* monoclinic Ga<sub>2</sub>O<sub>3</sub>, gallium-sulfur pair (Ga<sub>i</sub>–S<sub>O</sub>), charge +3, on the Ga site with 4 O at 1.84 to 1.87 Å and the O site with 3 Ga at 1.84 to 1.94 Å: r²SCAN Ga Bader charge (one atom, 0.4 Å from the defect center) 1.95 e, O Bader charge (one atom, 1.5 Å from the defect center) -1.29 e, 2-atom average of the O net atomic charge (Bader) at 2.0 Å from the defect center -1.32 e, 2-atom average of the O net atomic charge (Bader) at 2.1 Å from the defect center -1.30 e, O Bader charge (one atom, 2.5 Å from the defect center) -1.31 e, Ga Bader charge (one atom, 2.6 Å from the defect center) 1.88 e
* bare GaN(10-10), surface Ga atom (bonded to 3 N, and to N of the adsorbate; 0.1 Å below the adsorbate-free surface's top heavy atom) beside reacted NF3 (split into N2 (with N from the slab, on Ga) and 3 × F (on Ga)), coverage 1.01 per nm²: r2SCAN on r2SCAN+rVV10 geometries (remark: other products may be lower) ground-state Bader charge of Ga 1.62 e, Bader atomic charge q(Ga) in the core-hole final state, hole charge counted 1.90 e